Calculations on orthorhombic InMn<sub>2</sub>WB<sub>4</sub> (Pmmm, #47) with HISS yield a density of electronic states g(E) within roughly 0.2 eV on either side of the Fermi level of 0.259 states/eV per atom, a spin polarization around the Fermi energy of -25.62 % and a largest atomic spin magnetic moment of 3.184 μ_B. With PBEsol, we obtain for Ag2TiSe3 (Cmc21) (on the lattice of Ag2SnSe3) an avg. NN distance r<sub>NN</sub> of 2.489 Å and an average Ti-site bond length (4 nearest neighbors) of 2.441 Å.